Simulation summary

KUH2Cl8 (P-1); r²SCAN+rVV10 shifted to the HSE06 gap; refractive index at 589 nm at 38° to the c axis 1.66; refractive index n at 27° from [100] (λ = 589 nm) 1.70; n(589 nm) at 12° from the b axis 1.73
LiBiS2 (#166); r²SCAN shifted to the HSE06 gap + spin-orbit coupling; n(E ⊥ c) at 589 nm 4.12; refractive index n in the crystallographic c direction at λ = 589 nm 3.66
Cs2NaLuBi2 (#72); r²SCAN+rVV10 shifted to the HSE06 gap; a-axis refractive index at 589 nm 3.22; RI at 589 nm (along b) 3.20; refractive index n in the crystallographic c direction at λ = 589 nm 4.13
CaYCuTe3 (#63); r²SCAN+rVV10 shifted to the HSE06 gap; a-axis refractive index at 589 nm 3.32; RI at 589 nm (along b) 3.40; refractive index n in the crystallographic c direction at λ = 589 nm 3.41
YbCl2 (Pbca); r²SCAN shifted to the HSE06 gap; a-axis refractive index at 589 nm 1.88; RI at 589 nm (along b) 1.88; refractive index n in the crystallographic c direction at λ = 589 nm 1.89
NaAgC5O5·2H2O (#57); r²SCAN+rVV10 shifted to the HSE06 gap; a-axis refractive index at 589 nm 2.44; RI at 589 nm (along b) 1.64; refractive index n in the crystallographic c direction at λ = 589 nm 2.45
NaAuH2 (R-3m); r²SCAN shifted to the HSE06 gap; n(E ⊥ c) at 589 nm 2.82; refractive index n in the crystallographic c direction at λ = 589 nm 2.12
KNa3Pa2S6 (#12); r²SCAN shifted to the HSE06 gap; refractive index at 589 nm at 22° to the c axis 2.15; n(589 nm) at 27° from the b axis 2.38; refractive index n at 42° from [100] (λ = 589 nm) 2.48
NaInSe2 (#166); r²SCAN shifted to the HSE06 gap; n(E ⊥ c) at 589 nm 2.88; refractive index n in the crystallographic c direction at λ = 589 nm 2.68
C16H9MnO6 (P-1); r²SCAN+rVV10 shifted to the HSE06 gap; refractive index at 589 nm at 32° to the c axis 1.78; refractive index n at 16° from [100] (λ = 589 nm) 1.91; n(589 nm) at 52° from the b axis 2.00
Zn2NF (I-42d); r²SCAN shifted to the HSE06 gap; n(E ⊥ c) at 589 nm 2.19; refractive index n in the crystallographic c direction at λ = 589 nm 2.13
C10H13Cl3N4Ni (#9); r²SCAN+rVV10 shifted to the HSE06 gap; refractive index n at 6° from [100] (λ = 589 nm) 1.61; refractive index at 589 nm for light polarized nearly perpendicular to the ab plane 1.82; RI at 589 nm (along b) 1.92
Cs3NaTh2S6 (C2/m); r²SCAN+rVV10 shifted to the HSE06 gap; RI (λ = 589 nm, ⊥ ab plane) 2.17; RI at 589 nm (along b) 2.23; a-axis refractive index at 589 nm 2.23
RbPaSe2S (#123); r²SCAN+rVV10 shifted to the HSE06 gap; n(E ⊥ c) at 589 nm 2.89; refractive index n in the crystallographic c direction at λ = 589 nm 2.92
Rb2GeS3 (#12); r²SCAN+rVV10 shifted to the HSE06 gap; RI at 589 nm (along b) 1.93; refractive index n at 9° from [100] (λ = 589 nm) 2.04; refractive index at 589 nm for light polarized nearly perpendicular to the ab plane 2.05
PrLuSe3 (Cmcm); r²SCAN+rVV10 shifted to the HSE06 gap; a-axis refractive index at 589 nm 3.23; RI at 589 nm (along b) 3.07; refractive index n in the crystallographic c direction at λ = 589 nm 3.01
ordered MoTe1.5S0.5 (#156); r²SCAN+rVV10 shifted to the HSE06 gap; n(E ⊥ c) at 589 nm 5.75; refractive index n in the crystallographic c direction at λ = 589 nm 4.02
thallium tribromide (#148); r²SCAN+rVV10 shifted to the HSE06 gap; n(E ⊥ c) at 589 nm 2.46; refractive index n in the crystallographic c direction at λ = 589 nm 2.50
Cs2NiH4 (#139); r²SCAN shifted to the HSE06 gap; n(E ⊥ c) at 589 nm 1.74; refractive index n in the crystallographic c direction at λ = 589 nm 1.82
C20H17GeN (#2); r²SCAN+rVV10 shifted to the HSE06 gap; refractive index at 589 nm at 33° to the c axis 1.72; n(589 nm) at 45° from the b axis 1.87; n(589 nm) at 46° from the b axis 1.92
KEuPdO3 (#12); r²SCAN shifted to the HSE06 gap; refractive index at 589 nm for light polarized nearly perpendicular to the ab plane 2.23; refractive index n at 6° from [100] (λ = 589 nm) 2.99; RI at 589 nm (along b) 3.10
Sr2ZnO3 (#71); r²SCAN shifted to the HSE06 gap; a-axis refractive index at 589 nm 1.94; RI at 589 nm (along b) 2.02; refractive index n in the crystallographic c direction at λ = 589 nm 2.05
Cs4Zn3F10 (#64); r²SCAN shifted to the HSE06 gap; a-axis refractive index at 589 nm 1.52; RI at 589 nm (along b) 1.53; refractive index n in the crystallographic c direction at λ = 589 nm 1.52
Bi5Ga3Cl12 (#167); r²SCAN shifted to the HSE06 gap + spin-orbit coupling; n(E ⊥ c) at 589 nm 2.47; refractive index n in the crystallographic c direction at λ = 589 nm 2.74
Ca6N3ICl2 (#164); r²SCAN shifted to the HSE06 gap; n(E ⊥ c) at 589 nm 2.19; refractive index n in the crystallographic c direction at λ = 589 nm 2.21
C14H12BrNO (#4); r²SCAN+rVV10 shifted to the HSE06 gap; RI at 589 nm (along b) 1.68; refractive index n at 21° from [100] (λ = 589 nm) 1.88; refractive index at 589 nm at 35° to the c axis 2.29
AgBi2VO6 (R3); r²SCAN shifted to the HSE06 gap; n(E ⊥ c) at 589 nm 2.96; refractive index n in the crystallographic c direction at λ = 589 nm 2.51
KHg2RuBr8 (P-1); r²SCAN+rVV10 shifted to the HSE06 gap; n(589 nm) at 10° from the b axis 2.05; refractive index n at 37° from [100] (λ = 589 nm) 2.33; refractive index at 589 nm at 49° to the c axis 2.41
Ba5Ga4Se10 (#42); r²SCAN+rVV10 shifted to the HSE06 gap; a-axis refractive index at 589 nm 2.65; RI at 589 nm (along b) 2.68; refractive index n in the crystallographic c direction at λ = 589 nm 2.63
tavorite LiMn(PO4)F; r²SCAN+U shifted to the HSE06 gap; refractive index n at 50° from [100] (λ = 589 nm) 1.66; n(589 nm) at 32° from the b axis 1.79; refractive index at 589 nm at 33° to the c axis 1.90
Ag2AlGeS4 (I-4); r²SCAN shifted to the HSE06 gap; n(E ⊥ c) at 589 nm 3.40; refractive index n in the crystallographic c direction at λ = 589 nm 3.49
Cs3NbF8 (P63mc); r²SCAN shifted to the HSE06 gap; n(E ⊥ c) at 589 nm 1.55; refractive index n in the crystallographic c direction at λ = 589 nm 1.56